Computed values

crystal, case, theory, remark, "TS energy shift, covered minus clean surface, gas-referenced [eV]"
reaction Rh(cod)(Cp)* → Rh(Cp)* + cod* on Rh(211) precovered with 1.1 (Cp) per nm², "1.78 nm² cell, cod: 1,5-cyclooctadiene", rev-vdW-DF2, this method missed its lab check on clean surfaces' barriers; DFT didn't follow the whole path; the clean surface's value is doubtful, 0.67
"Ru(acac)3* -> Ru(CH₃C(O)CHC(CH₂)O)(acac)2* + H* on Ru(101̄5), B precoverage 10.6 per nm²", "1.69 nm² cell, acac: acetylacetonate", rev-vdW-DF2, this method missed its lab check on clean surfaces' barriers; the surface itself rearranges; the search may have missed a lower arrangement of the layer; it binds differently on the clean surface, 2.43
the reaction Mo(CH2CHCH2)Cp(CO)2* + O* → Mo(cyclo[CCHCHCHCH])(CH2CHCH2)(CO)2* + OH* on Mo(110) precovered with 9.1 O per nm², 1.75 nm² cell, rev-vdW-DF2, this method missed its lab check on clean surfaces' barriers; the clean surface's cell may differ in width, 2.50
Ni(iPr-amd)2* → Ni(CH₃CH(CH₂)NC(CH₃)NCH(CH₃)CH₃)(iPr-amd)* + H* on Al/Ni-terminated NiAl(110) precovered with 4.9 C₂H₅ per 100 Å², "1.64 nm² cell, iPr-amd: N,N'-diisopropylacetamidinate", r²SCAN+rVV10//rev-vdW-DF2, "the same calculation in rev-vdW-DF2 missed its lab check on clean surfaces' barriers; the barrier may be too high, as the path starts above the reactants' lowest state; the clean surface was searched harder than the layer; it binds differently on the clean surface", 2.59
reaction Ir(MeCp)(chd)* → Ir(cyclo[CH2CHCHCHCHCH])(MeCp)* + H* on Ir(211) precovered with 7.7 O per nm², "1.82 nm² cell, chd: 1,3-cyclohexadiene", r²SCAN+rVV10//rev-vdW-DF2, "the same calculation in rev-vdW-DF2 missed its lab check on clean surfaces' barriers; the barrier may be far too high, as the path may not begin at the reactant's lowest pose; it binds differently on the clean surface; the clean surface's value is doubtful", 2.34